PBEsol predicts that ZrTe2 (010) in C2/m (7.7 Å thick layer) has a surface energy of 0.94 J/m^2.